DFT results

- InWO4 (space group P2_1/c, #14), -1.2% [100] uniaxial strain: DFT-PBEsol minimum optical phonon frequency ω_min at the Γ point (imaginary modes negative) 82.17 cm-1
- Sc2S (space group P4/nmm, #129), (100) biaxial strain, ε = -0.75%: DFT-r2SCAN minimum optical phonon frequency ω_min at the Γ point (imaginary modes negative) 117.8 cm-1
- FeB (iron monoboride) (space group P-6m2, #187), (11-20) biaxial strain, ε = +2.25%: PET-OMAD-S (machine-learned potential) minimum optical phonon frequency ω_min at the Γ point (imaginary modes negative) 519.7 cm-1
- AuTi3N (space group Pm-3m, #221), (001) biaxial strain, ε = +3%: DFT-PBEsol minimum optical phonon frequency ω_min at the Γ point (imaginary modes negative) 121.3 cm-1